First-principles data

| Formula | System | Theory | Remark | ⁷⁵As isotropic hyperfine coupling constant a_iso [MHz] | ⁷⁵As anisotropic HFCC (A∥ − A_iso)/2 [MHz] |
|---|---|---|---|---|---|
| gallium monoarsenide (GaAs) | Ga-site Pd, charge -1, spin 1, about C3v symmetry, nucleus: As with 4 Ga at 2.44 to 2.45 Å, 6.25 Å from the atom with the most spin, mean of 3 alike | PBEsol on HSE06 geometries | the ground state is unsure; sensitive to the k-mesh; the isotropic part lacks core polarization; in a test radical the isotropic part was over 25% off the all-electron value | 8.83 | 2.93 |